When HfZrSe2Te2 [P2/m] is calculated with PET-OMAD-S (machine-learned potential) (remark: doubtful: it includes the strain energy of another functional's geometry), the formation energy is -1.08 eV atom⁻¹. When Zr3Si3N8 [R3] is calculated with TPSS (remark: doubtful: it includes the strain energy of another functional's geometry), the formation energy is -1.14 eV atom⁻¹. When the Al3PAsSb(010) surface [Cm] (thickness t = 6.1 Å) is calculated with r2SCAN (remark: doubtful: it includes the strain energy of another functional's geometry), the γ_surf is 0.84 J/m². We ran PBEsol on the Sc3InAlN5(110) surface [I4mm] (thickness t = 8.9 Å) and found that its γ_surf is 1.05 J/m². We ran PBEsol on Ga_Si (site 2 of 2) in ordered Sn0.25Si0.75O2 [C2] (on 1 of 6 sublattice sites) and found that its energy of substitution is 5.79 eV. We ran PBEsol on La4SeSO12 [C2] and found that its density is 5.735 g/cm^3, its mean nearest-neighbour distance is 1.926 angstrom, its unit-cell parameter a is 14.40 angstrom, its b lattice parameter is 4.305 angstrom, its c lattice constant is 8.391 angstrom and its ∠(a, c) of the conventional cell is 107.0 °. We ran SevenNet-0 (machine-learned potential) on the (010) surface plane of ZrP2 (zirconium diphosphide) [Pnma] (thickness t = 7.0 Å) and found that its γ_surf is 1.12 J/m². When HfAl4NbC6 [C2/m] is calculated with r2SCAN (remark: doubtful: it includes the strain energy of another functional's geometry), the energy of mixing ΔE_mix (reference states: Hf5NbC6 and Al5NbC6, both in space group C2/m) is 75.89 meV per atom. We ran PBE on v_Se[0] (next to 1 Cu and 3 In) in CuInSe2 (copper indium diselenide) [P3m1] (36-site supercell) (remark: doubtful) and found that its net magnetic moment of the simulation cell (spin only) is 0.370 μ_B and its largest local spin magnetic moment μ_spin is 0.023 μ_B. We ran PBE+D3 on Sb_Te[0] (site 4 of 6) in a sheet of BiSb3Te6 (20-site supercell) and found that its work function is 4.91 eV. We ran PBE+D3(BJ) on Cl_S (site 4 of 4) in TaMo3S8 [P-6m2] (on 1 of 24 sublattice sites) and found that its unit-cell parameter a is 3.191 angstrom, its c lattice constant is 24.00 angstrom, its average nearest-neighbor distance at the 3-coordinate dopant site is 2.503 angstrom and its relative change in volume per atom is 0.067 %. Experimentally, bulk NbSi2 (P6222) has a band gap of 0 eV (a metal, no gap). We ran LDA on the (0001) surface of C40 NbSi2 [P6222] (8.8 Å film) and found that its calculated bandgap energy is 0.00 eV. We ran r2SCAN on Pb_Al (site 1 of 3) in ordered Al1.5Ga0.5O3 [Cm] (on 1 of 9 sublattice sites) and found that its net magnetic moment of the simulation cell (spin only) is 1 μ_B and its largest local spin magnetic moment μ_spin is 0.155 μ_B. We ran LDA on Zn substituting for Al in TlAlF4 [I4/mcm] (1 in 4) (remark: doubtful: it includes the strain energy of another functional's geometry) and found that its energy of substitution is 7.28 eV. When N_i[0] in c-boron nitride (32-site supercell) is calculated with PBE, the largest displacement of a host atom is 0.620 angstrom. When P_C (next to 3 Hf and 3 Zr) in Hf2ZrC3 [P-3m1] (on 1 of 12 sublattice sites) is calculated with PBEsol, the near-Fermi-level density of states (DOS, window half-width ≈ 0.4 eV) is 0.171 states/eV per atom.